Calculations on Ru₃CrTa₄N₄ (I4mm, #107) with mBEEF yield a heat of formation of -0.59 eV/atom.

In experiments on Pd2Si (P-62m), the resistivity is 30 μΩ cm. Calculations on Pd2Si (P-62m) with r²SCAN yield a bulk resistivity at room temperature of 21.9 μΩ·cm.

With PBEsol, we obtain for InNdOSe₂ (P4/nmm, #129) (at 3 GPa) an a-axis length of 3.947 Å, a lattice parameter c of 12.94 Å, a theoretical density of 7.131 g/cm3, a mean nearest-neighbor separation of 2.476 Å, a smallest first-neighbour distance of oxygen of 2.296 Å and a largest O–ligand distance in the first coordination shell of 2.296 Å.

With PBEsol+DMFT, we obtain for D03 triiron silicide (-0.8% uniaxial strain along [001]) a largest lasting magnetic moment of any d shell in the paramagnetic regime of 2.344 Bohr magnetons and an instantaneous d-shell moment (maximum over sites) of 2.610 Bohr magnetons.

With OFR2, we obtain for Al₈Pt₃Ni (Pm-3m, #221) (remark: doubtful) an average DOS within approximately ±0.4 eV of the Fermi level of 0.360 states/eV per atom.

Calculations on AlGa₄ (C2/m, #12) with PBEsol (remark: without LO-TO splitting) yield a highest Γ-point phonon frequency of 210 cm⁻¹.

With r²SCAN, we obtain for InCuAg₂ (P4/mmm, #123) a heat of formation of 0.03 eV/atom.

With PBEsol, we obtain for AlCoRuZr (F-43m, #216) an atomic volume of 14.3 A^3/atom.

With LDA, we obtain for Ir₂RuNb (P4/mmm, #123) an atomic volume of 14.2 A^3/atom.

With AM05, we obtain for BiLi₂NaI₆ (R3, #146) (+3% biaxial strain in the (0001) plane) an E_strain of 4.744 meV/atom and an average in-plane normal stress (+ tensile, − compressive) of 0.700 GPa.

Calculations on VSc₃O₄Br₄ (Fmm2, #42) (at 1.5 GPa) with HSE06+D3(BJ) yield a total magnetic moment per atom of 0.17 μB per atom.

With PET-MAD-S 1.6 (machine-learned potential), we obtain for SnZn₂Mg₃ (P4/mmm, #123) a heat of formation of -0.08 eV/atom.